DFT results

We ran HSE06 on ordered In0.6Al0.4P0.6As0.4 [Imm2] and found that its calculated minimum vertical band gap is 1.575 eV.